Within DFT (PBEsol), Pt$_3$Al$_4$ intermetallic (space group #12) is found to have an average distance from the Pt site to its 12 nearest neighbors of 2.758 Å. Within DFT (PBEsol), Ti$_2$PtAl$_5$ intermetallic (space group #3) is found to have an average distance from the Pt site to its 12 nearest neighbors of 2.787 Å. Within DFT (PBEsol), PtAg (space group Pm) is found to have an average distance from the Pt site to its 12 nearest neighbors of 2.803 Å. Within DFT (PBEsol), Co$_2$PdPt intermetallic (space group #11) is found to have an average distance from the Pt site to its 12 nearest neighbors of 2.652 Å.